DFT results

FePd8 (space group I4/mmm), spins alternating (001) planes by GGA-PBEsol => calculated band gap 0.00 eV
PbGe2Br6 (space group C2/m) by HSE06 (remark: doubtful: the cells may differ in a second way, such as a distortion that only some of them made, so their differences needn't come from the stated change) => calculated band gap 4.02 eV